Computed values

G0W0@ωB97X-D3(BJ)//ωB97X-D3(BJ) predicts that gaseous SnFBr2 (name: dibromofluorotin) (remark: not checked against measurements) has an EB of occupied level 7 (numbered from the HOMO, degenerate levels grouped) of 12.9 eV, an EB of occupied level 8 (numbered from the HOMO, degenerate levels grouped) of 14.1 eV, an EB of occupied level 9 (numbered from the HOMO, degenerate levels grouped) of 14.5 eV, an EB of occupied level 10 (numbered from the HOMO, degenerate levels grouped) of 14.6 eV, an EB of occupied level 11 (numbered from the HOMO, degenerate levels grouped) of 14.7 eV and an EB of occupied level 12 (numbered from the HOMO, degenerate levels grouped) of 16.8 eV.